At the r²SCAN+rVV10 level, RP-phase Sr4Ti3O10 ((001) film at +0.5% biaxial strain, space group I4/mmm, the ideal Ruddlesden-Popper cell's axes a ≤ b) (remark: this method missed its lab check; functionals disagree on whether it's polar; r2SCAN+rVV10 missed a lab check of how strain shifts anatase's soft mode) shows a soft-mode frequency along a of 28 cm-1, a soft-mode frequency along b of 28 cm-1, a soft-mode frequency along c of 181 cm-1, a soft-mode share of the ionic permittivity along a of 0.58, a soft-mode share of the ionic permittivity along b of 0.58 and a soft-mode share of the ionic permittivity along c of 0.29. At the GGA-PBEsol level, perovskite SrTiO3 with 4 Ba for Sr in 8 formula units (one quasi-random cell, (001) film at +1% biaxial strain, space group Ama2, pseudocubic axes a ≤ b) (remark: the same calculation in r2SCAN+rVV10 missed its lab check; for one orientation of the dopants; the cell is polar, so this may be a frozen ferroelectric's response; r2SCAN+rVV10 missed a lab check of how strain shifts anatase's soft mode; omits the quantum motion that keeps real SrTiO3 non-polar) shows a soft-mode frequency along a of 140 cm-1, a soft-mode frequency along b of 140 cm-1, a soft-mode frequency along c of 82 cm-1, a soft-mode share of the ionic permittivity along a of 0.22, a soft-mode share of the ionic permittivity along b of 0.22 and a soft-mode share of the ionic permittivity along c of 0.77. At the GGA-PBEsol level, perovskite CaTiO3 with 1 Ti substituting for Ca and 1 Ca vacancy per 8 formula units (lowest arrangement found, stress-free, space group Pmm2, pseudocubic axes a ≤ b ≤ c) (remark: the same calculation in r2SCAN+rVV10 missed its lab check; the cell is polar, so this may be a frozen ferroelectric's response) shows a soft-mode frequency along a of 35 cm-1, a soft-mode frequency along b of 76 cm-1, a soft-mode frequency along c of 183 cm-1, a soft-mode share of the ionic permittivity along a of 0.71, a soft-mode share of the ionic permittivity along b of 0.35 and a soft-mode share of the ionic permittivity along c of 0.13. At the GGA-PBEsol level, scandium- and chlorine-doped TiO2 anatase (1 Sc in place of titanium and 1 Cl in place of oxygen in 8 formula units) (lowest arrangement found, stress-free, space group P1, the ideal anatase cell's axes a ≤ b) (remark: the same calculation in r2SCAN+rVV10 missed its lab check; functionals give different space groups; the cell is polar, so this may be a frozen ferroelectric's response) shows a soft-mode frequency along a of 137 cm-1, a soft-mode frequency along b of 55 cm-1, a soft-mode frequency along c of 335 cm-1, a soft-mode share of the ionic permittivity along a of 0.29, a soft-mode share of the ionic permittivity along b of 0.38 and a soft-mode share of the ionic permittivity along c of 0.21. According to DFT-LDA, a periodic stack of TiO2 and GeO2 (001) layers sharing one rutile lattice (5 and 1 cation planes in turn, stress-free, space group C2/m, the ideal rutile cell's axes a ≤ b) (remark: the same calculation in r2SCAN+rVV10 missed its lab check; undoped rutile TiO2 comes out much too soft) has a soft-mode frequency along a of 81 cm-1, a soft-mode frequency along b of 81 cm-1, a soft-mode frequency along c of 111 cm-1, a soft-mode share of the ionic permittivity along a of 0.20, a soft-mode share of the ionic permittivity along b of 0.20 and a soft-mode share of the ionic permittivity along c of 0.55. At the DFT-LDA level, rutile TiO2 with 1 Mg for Ti and 2 F for O in 16 formula units (lowest arrangement found, stress-free, space group C2/m, the ideal rutile cell's axes a ≤ b) (remark: the same calculation in r2SCAN+rVV10 missed its lab check; functionals disagree on whether it's polar; the soft mode is very sensitive to the pseudopotentials; undoped rutile TiO2 comes out much too soft) shows a soft-mode frequency along a of 72 cm-1, a soft-mode frequency along b of 72 cm-1, a soft-mode frequency along c of 65 cm-1, a soft-mode share of the ionic permittivity along a of 0.27, a soft-mode share of the ionic permittivity along b of 0.27 and a soft-mode share of the ionic permittivity along c of 0.49. According to GGA-PBEsol, perovskite-phase KTaO3 (stress-free, space group Pm-3m, pseudocubic axes a ≤ b ≤ c) (remark: the same calculation in r2SCAN+rVV10 missed its lab check; the soft mode is very sensitive to the pseudopotentials) has a soft-mode frequency along a of 74 cm-1, a soft-mode frequency along b of 72 cm-1, a soft-mode frequency along c of 72 cm-1, a soft-mode share of the ionic permittivity along a of 0.97, a soft-mode share of the ionic permittivity along b of 0.97 and a soft-mode share of the ionic permittivity along c of 0.97. According to GGA-PBEsol, Sc-doped anatase TiO2 (3 Sc substituting for Ti and 1 interstitial Sc per 12 formula units) (lowest arrangement found, stress-free, space group P1, the ideal anatase cell's axes a ≤ b) (remark: the same calculation in r2SCAN+rVV10 missed its lab check; the cell is polar, so this may be a frozen ferroelectric's response) has a soft-mode frequency along a of 289 cm-1, a soft-mode frequency along b of 100 cm-1, a soft-mode frequency along c of 319 cm-1, a soft-mode share of the ionic permittivity along a of 0.18, a soft-mode share of the ionic permittivity along b of 0.36 and a soft-mode share of the ionic permittivity along c of 0.12. At the GGA-PBEsol level, rutile TiO2 codoped with 1 Al_Ti and 1 F_O per 8 f.u. (lowest arrangement found, (110) film clamped to the lattice of SnO2, space group P1, the ideal rutile cell's axes a ≤ b) (remark: the same calculation in r2SCAN+rVV10 missed its lab check; the cell is polar, so this may be a frozen ferroelectric's response; r2SCAN+rVV10 missed a lab check of how strain shifts anatase's soft mode; undoped rutile TiO2 comes out much too soft) shows a soft-mode frequency along a of 71 cm-1, a soft-mode frequency along b of 71 cm-1, a soft-mode frequency along c of 71 cm-1, a soft-mode share of the ionic permittivity along a of 0.20, a soft-mode share of the ionic permittivity along b of 0.14 and a soft-mode share of the ionic permittivity along c of 0.15. According to DFT-LDA, a (110) superlattice composed of the perovskites SrTiO3 and BaTiO3 (2 and 2 cation planes in turn, stress-free, space group Pc, pseudocubic axes a ≤ b) (remark: the same calculation in r2SCAN+rVV10 missed its lab check; the cell is polar, so this may be a frozen ferroelectric's response; omits the quantum motion that keeps real SrTiO3 non-polar) has a soft-mode frequency along a of 68 cm-1, a soft-mode frequency along b of 68 cm-1, a soft-mode frequency along c of 68 cm-1, a soft-mode share of the ionic permittivity along a of 0.10, a soft-mode share of the ionic permittivity along b of 0.10 and a soft-mode share of the ionic permittivity along c of 0.73. According to r²SCAN+rVV10, perovskite-type SrTiO3 in which niobium replaces 1 of the titanium atoms and nitrogen replaces 1 of the oxygen atoms in 4 formula units (lowest arrangement found, stress-free, space group P4, pseudocubic axes a ≤ b ≤ c) (remark: this method missed its lab check; functionals disagree on whether it's polar; the cell is polar, so this may be a frozen ferroelectric's response; omits the quantum motion that keeps real SrTiO3 non-polar) has a soft-mode frequency along a of 56 cm-1, a soft-mode frequency along b of 56 cm-1, a soft-mode frequency along c of 142 cm-1, a soft-mode share of the ionic permittivity along a of 0.51, a soft-mode share of the ionic permittivity along b of 0.51 and a soft-mode share of the ionic permittivity along c of 0.27. At the GGA-PBEsol level, perovskite-type SrTiO3 in which lanthanum replaces 1 of the strontium atoms and nitrogen replaces 1 of the oxygen atoms in 4 formula units (lowest arrangement found, stress-free, space group P1, pseudocubic axes a ≤ b ≤ c) (remark: the same calculation in r2SCAN+rVV10 missed its lab check; the cell is polar, so this may be a frozen ferroelectric's response; omits the quantum motion that keeps real SrTiO3 non-polar) shows a soft-mode frequency along a of 78 cm-1, a soft-mode frequency along b of 131 cm-1, a soft-mode frequency along c of 65 cm-1, a soft-mode share of the ionic permittivity along a of 0.11, a soft-mode share of the ionic permittivity along b of 0.44 and a soft-mode share of the ionic permittivity along c of 0.14. According to GGA-PBEsol, Ba-alloyed SrTiO3 perovskite with 3 Ba on the Sr sublattice per 4 formula units (lowest arrangement found, (110) film at +2% biaxial strain, space group Pm, pseudocubic axes a ≤ b) (remark: the same calculation in r2SCAN+rVV10 missed its lab check; for one orientation of the dopants; the cell is polar, so this may be a frozen ferroelectric's response; r2SCAN+rVV10 missed a lab check of how strain shifts anatase's soft mode; omits the quantum motion that keeps real SrTiO3 non-polar) has a soft-mode frequency along a of 160 cm-1, a soft-mode frequency along b of 160 cm-1, a soft-mode frequency along c of 153 cm-1, a soft-mode share of the ionic permittivity along a of 0.12, a soft-mode share of the ionic permittivity along b of 0.12 and a soft-mode share of the ionic permittivity along c of 0.20. At the GGA-PBEsol level, the anatase modification of TiO2 ((101) film at -3% biaxial strain, space group C2/m, the ideal anatase cell's axes) (remark: the same calculation in r2SCAN+rVV10 missed its lab check; r2SCAN+rVV10 missed a lab check of how strain shifts anatase's soft mode) shows a soft-mode frequency along a of 201 cm-1, a soft-mode frequency along b of 282 cm-1, a soft-mode frequency along c of 353 cm-1, a soft-mode share of the ionic permittivity along a of 0.85, a soft-mode share of the ionic permittivity along b of 0.57 and a soft-mode share of the ionic permittivity along c of 0.90. At the r²SCAN+rVV10 level, a (100)-oriented anatase TiO2/SiO2 superlattice (1 and 1 cation planes in turn, stress-free, space group P21/m, the ideal anatase cell's axes) (remark: this method missed its lab check) shows a soft-mode frequency along a of 426 cm-1, a soft-mode frequency along b of 423 cm-1, a soft-mode frequency along c of 502 cm-1, a soft-mode share of the ionic permittivity along a of 0.55, a soft-mode share of the ionic permittivity along b of 0.23 and a soft-mode share of the ionic permittivity along c of 0.73. At the GGA-PBEsol level, a (110) superlattice of rutile TiO2 and SiO2 (1 and 3 cation planes in turn, stress-free, space group Pmm2, the ideal rutile cell's axes a ≤ b) (remark: the same calculation in r2SCAN+rVV10 missed its lab check; its symmetry isn't settled; undoped rutile TiO2 comes out much too soft) shows a soft-mode frequency along a of 343 cm-1, a soft-mode frequency along b of 343 cm-1, a soft-mode frequency along c of 405 cm-1, a soft-mode share of the ionic permittivity along a of 0.15, a soft-mode share of the ionic permittivity along b of 0.15 and a soft-mode share of the ionic permittivity along c of 0.24. According to DFT-LDA, Sn-substituted rutile TiO2 (1 Sn_Ti per 8-f.u. cell) ((001) film at +2% biaxial strain, space group P-1, the ideal rutile cell's axes a ≤ b) (remark: the same calculation in r2SCAN+rVV10 missed its lab check; functionals disagree on whether it's polar; r2SCAN+rVV10 missed a lab check of how strain shifts anatase's soft mode; undoped rutile TiO2 comes out much too soft) has a soft-mode frequency along a of 21 cm-1, a soft-mode frequency along b of 21 cm-1, a soft-mode frequency along c of 21 cm-1, a soft-mode share of the ionic permittivity along a of 0.74, a soft-mode share of the ionic permittivity along b of 0.83 and a soft-mode share of the ionic permittivity along c of 0.20. At the DFT-LDA level, perovskite-phase CaZrO3 ((001) film at 0% biaxial strain, space group Pnma, pseudocubic axes a ≤ b) (remark: the same calculation in r2SCAN+rVV10 missed its lab check; r2SCAN+rVV10 missed a lab check of how strain shifts anatase's soft mode) shows a soft-mode frequency along a of 179 cm-1, a soft-mode frequency along b of 88 cm-1, a soft-mode frequency along c of 179 cm-1, a soft-mode share of the ionic permittivity along a of 0.15, a soft-mode share of the ionic permittivity along b of 0.66 and a soft-mode share of the ionic permittivity along c of 0.17. According to GGA-PBEsol, rutile-type TiO2 with 2 substitutional La on the Ti sublattice and 1 vacancy on the O sublattice per 12-formula-unit cell (lowest arrangement found, stress-free, space group P1, the ideal rutile cell's axes a ≤ b) (remark: the same calculation in r2SCAN+rVV10 missed its lab check; the rutile cell is probably only metastable; the rutile cell is partly reconstructed; the rutile cell can't hold a distortion that may lower it; the cell is polar, so this may be a frozen ferroelectric's response; undoped rutile TiO2 comes out much too soft) has a soft-mode frequency along a of 107 cm-1, a soft-mode frequency along b of 54 cm-1, a soft-mode frequency along c of 77 cm-1, a soft-mode share of the ionic permittivity along a of 0.15, a soft-mode share of the ionic permittivity along b of 0.12 and a soft-mode share of the ionic permittivity along c of 0.08. At the GGA-PBEsol level, perovskite SrTiO3 with 1 Zn for Sr in 8 formula units (stress-free, space group Amm2, pseudocubic axes a ≤ b ≤ c) (remark: the same calculation in r2SCAN+rVV10 missed its lab check; the cell is polar, so this may be a frozen ferroelectric's response; omits the quantum motion that keeps real SrTiO3 non-polar) shows a soft-mode frequency along a of 75 cm-1, a soft-mode frequency along b of 152 cm-1, a soft-mode frequency along c of 152 cm-1, a soft-mode share of the ionic permittivity along a of 0.59, a soft-mode share of the ionic permittivity along b of 0.11 and a soft-mode share of the ionic permittivity along c of 0.11. At the GGA-PBEsol level, rutile TiO2 ((111) film strained 50% of the way to the lattice of MoO2, space group C2/c, the ideal rutile cell's axes a ≤ b) (remark: the same calculation in r2SCAN+rVV10 missed its lab check; r2SCAN+rVV10 missed a lab check of how strain shifts anatase's soft mode; undoped rutile TiO2 comes out much too soft) shows a soft-mode frequency along a of 104 cm-1, a soft-mode frequency along b of 104 cm-1, a soft-mode frequency along c of 53 cm-1, a soft-mode share of the ionic permittivity along a of 0.23, a soft-mode share of the ionic permittivity along b of 0.23 and a soft-mode share of the ionic permittivity along c of 0.10. At the GGA-PBEsol level, perovskite SrTiO3 with 1 Zr for Ti in 4 formula units ((001) film clamped to the lattice of LaNiO3, space group P4, pseudocubic axes a ≤ b) (remark: the same calculation in r2SCAN+rVV10 missed its lab check; for one orientation of the dopants; the cell is polar, so this may be a frozen ferroelectric's response; r2SCAN+rVV10 missed a lab check of how strain shifts anatase's soft mode; omits the quantum motion that keeps real SrTiO3 non-polar) shows a soft-mode frequency along a of 145 cm-1, a soft-mode frequency along b of 145 cm-1, a soft-mode frequency along c of 134 cm-1, a soft-mode share of the ionic permittivity along a of 0.15, a soft-mode share of the ionic permittivity along b of 0.15 and a soft-mode share of the ionic permittivity along c of 0.37. At the r²SCAN+rVV10 level, Ba-alloyed SrTiO3 perovskite with 3 Ba on the Sr sublattice per 4 formula units (lowest arrangement found, (110) film clamped to the lattice of SrRuO3, space group Pmm2, pseudocubic axes a ≤ b) (remark: this method missed its lab check; for one orientation of the dopants; the cell is polar, so this may be a frozen ferroelectric's response; r2SCAN+rVV10 missed a lab check of how strain shifts anatase's soft mode; omits the quantum motion that keeps real SrTiO3 non-polar) shows a soft-mode frequency along a of 188 cm-1, a soft-mode frequency along b of 188 cm-1, a soft-mode frequency along c of 103 cm-1, a soft-mode share of the ionic permittivity along a of 0.18, a soft-mode share of the ionic permittivity along b of 0.18 and a soft-mode share of the ionic permittivity along c of 0.82. According to r²SCAN+rVV10, perovskite-type CaTiO3 in which lanthanum replaces 1 of the calcium atoms and nitrogen replaces 1 of the oxygen atoms in 8 formula units (lowest arrangement found, stress-free, space group P1, pseudocubic axes a ≤ b ≤ c) (remark: this method missed its lab check; functionals disagree on how polar it is; the cell is polar, so this may be a frozen ferroelectric's response) has a soft-mode frequency along a of 75 cm-1, a soft-mode frequency along b of 93 cm-1, a soft-mode frequency along c of 66 cm-1, a soft-mode share of the ionic permittivity along a of 0.12, a soft-mode share of the ionic permittivity along b of 0.47 and a soft-mode share of the ionic permittivity along c of 0.80. According to GGA-PBEsol, Ti-site co-doped Ruddlesden-Popper Sr4Ti3O10 (1 Al + 1 Nb per 2-formula-unit cell) (lowest arrangement found, stress-free, space group Cmmm, the ideal Ruddlesden-Popper cell's axes a ≤ b) (remark: the same calculation in r2SCAN+rVV10 missed its lab check; its symmetry isn't settled) has a soft-mode frequency along a of 120 cm-1, a soft-mode frequency along b of 120 cm-1, a soft-mode frequency along c of 169 cm-1, a soft-mode share of the ionic permittivity along a of 0.35, a soft-mode share of the ionic permittivity along b of 0.35 and a soft-mode share of the ionic permittivity along c of 0.34. At the DFT-LDA level, rutile-type TiO2 with 2 substitutional Al on the Ti sublattice and 1 vacancy on the O sublattice per 16-formula-unit cell (one quasi-random cell, stress-free, space group Cm, the ideal rutile cell's axes a ≤ b) (remark: the same calculation in r2SCAN+rVV10 missed its lab check; the cell is polar, so this may be a frozen ferroelectric's response; undoped rutile TiO2 comes out much too soft) shows a soft-mode frequency along a of 70 cm-1, a soft-mode frequency along b of 70 cm-1, a soft-mode frequency along c of 88 cm-1, a soft-mode share of the ionic permittivity along a of 0.47, a soft-mode share of the ionic permittivity along b of 0.47 and a soft-mode share of the ionic permittivity along c of 0.14. At the DFT-LDA level, (Bi, Li) co-doped SrTiO3 perovskite (1 Bi and 1 Li on Sr sites per 4 f.u.) (lowest arrangement found, stress-free, space group Pm, pseudocubic axes a ≤ b ≤ c) (remark: the same calculation in r2SCAN+rVV10 missed its lab check; the cell is polar, so this may be a frozen ferroelectric's response; omits the quantum motion that keeps real SrTiO3 non-polar) shows a soft-mode frequency along a of 82 cm-1, a soft-mode frequency along b of 80 cm-1, a soft-mode frequency along c of 80 cm-1, a soft-mode share of the ionic permittivity along a of 0.23, a soft-mode share of the ionic permittivity along b of 0.12 and a soft-mode share of the ionic permittivity along c of 0.36. According to GGA-PBEsol, perovskite-type SrTiO3 in which lanthanum replaces 1 of the strontium atoms and aluminum replaces 1 of the titanium atoms in 8 formula units (one quasi-random cell, stress-free, space group P1, pseudocubic axes a ≤ b ≤ c) (remark: the same calculation in r2SCAN+rVV10 missed its lab check; the cell is polar, so this may be a frozen ferroelectric's response; omits the quantum motion that keeps real SrTiO3 non-polar) has a soft-mode frequency along a of 63 cm-1, a soft-mode frequency along b of 51 cm-1, a soft-mode frequency along c of 51 cm-1, a soft-mode share of the ionic permittivity along a of 0.64, a soft-mode share of the ionic permittivity along b of 0.12 and a soft-mode share of the ionic permittivity along c of 0.14. According to r²SCAN+rVV10, TiO2 (rutile) ((101) film clamped to the lattice of SnO2, space group Pc, the ideal rutile cell's axes) (remark: this method missed its lab check; the cell is polar, so this may be a frozen ferroelectric's response; r2SCAN+rVV10 missed a lab check of how strain shifts anatase's soft mode; undoped rutile TiO2 comes out much too soft) has a soft-mode frequency along a of 134 cm-1, a soft-mode frequency along b of 214 cm-1, a soft-mode frequency along c of 134 cm-1, a soft-mode share of the ionic permittivity along a of 0.72, a soft-mode share of the ionic permittivity along b of 0.92 and a soft-mode share of the ionic permittivity along c of 0.80. At the r²SCAN+rVV10 level, a periodic stack of TiO2 and HfO2 (110) layers sharing one rutile lattice (1 and 1 cation planes in turn, stress-free, space group Pm, the ideal rutile cell's axes a ≤ b) (remark: this method missed its lab check; the cell is polar, so this may be a frozen ferroelectric's response; undoped rutile TiO2 comes out much too soft) shows a soft-mode frequency along a of 193 cm-1, a soft-mode frequency along b of 193 cm-1, a soft-mode frequency along c of 66 cm-1, a soft-mode share of the ionic permittivity along a of 0.48, a soft-mode share of the ionic permittivity along b of 0.48 and a soft-mode share of the ionic permittivity along c of 0.49. According to r²SCAN+rVV10, rutile-type TiO2 with 2 substitutional Y on the Ti sublattice and 1 vacancy on the O sublattice per 8-formula-unit cell (lowest arrangement found, (110) film clamped to the lattice of MoO2, space group P1, the ideal rutile cell's axes a ≤ b) (remark: this method missed its lab check; the rutile cell is partly reconstructed; functionals give different space groups; for one orientation of the dopants; r2SCAN+rVV10 missed a lab check of how strain shifts anatase's soft mode; undoped rutile TiO2 comes out much too soft) has a soft-mode frequency along a of 119 cm-1, a soft-mode frequency along b of 216 cm-1, a soft-mode frequency along c of 320 cm-1, a soft-mode share of the ionic permittivity along a of 0.14, a soft-mode share of the ionic permittivity along b of 0.10 and a soft-mode share of the ionic permittivity along c of 0.09. At the GGA-PBEsol level, Zr-alloyed SrTiO3 perovskite with 1 Zr on the Ti sublattice per 4 formula units ((110) film at +2% biaxial strain, space group P1, pseudocubic axes a ≤ b) (remark: the same calculation in r2SCAN+rVV10 missed its lab check; for one orientation of the dopants; the cell is polar, so this may be a frozen ferroelectric's response; r2SCAN+rVV10 missed a lab check of how strain shifts anatase's soft mode; omits the quantum motion that keeps real SrTiO3 non-polar) shows a soft-mode frequency along a of 38 cm-1, a soft-mode frequency along b of 116 cm-1, a soft-mode frequency along c of 58 cm-1, a soft-mode share of the ionic permittivity along a of 0.37, a soft-mode share of the ionic permittivity along b of 0.11 and a soft-mode share of the ionic permittivity along c of 0.10.